Computed values

orthorhombic Ge2Nb2SiTi3Zr (Amm2, orthorhombic) was studied in r2SCAN (remark: doubtful: two programs disagree under PBEsol), where its optical extinction coefficient at a wavelength of 589 nm equals 3.823.
orthorhombic CO2 (Pnma, orthorhombic) was studied in HSE06+D3 (remark: doubtful: two programs disagree under rVV10), where its unit-cell parameter a equals 9.183 Å.
BrH phase III was studied in GW (G0W0 from PBE), where its calculated smallest direct gap equals 7.164 eV.
Within r2SCAN, monoclinic ordered In0.5Al0.5Te (Cm, monoclinic) is found to have a V/N of 32.8 Å^3/atom.
Within PBEsol, tetragonal S2Se2SnZr (P-4, tetragonal) is found to have a V/N of 29.0 Å^3/atom.
monoclinic C5H4F2OS2 (C2/c, monoclinic) (+1.5% biaxial strain in the (100) plane, other dimensions held) was studied in HSE06+D3, where its calculated band gap Eg equals 4.55 eV.
Within PBEsol, orthorhombic ordered Sb0.5P0.5As2Al2 (Imm2, orthorhombic) is found to have a ΔHf of -0.23 eV atom⁻¹.
rhombohedral GdNaS2 (R-3m, rhombohedral) was studied in LDA, where its maximum spin magnetic moment on a single atom equals 6.908 Bohr magnetons.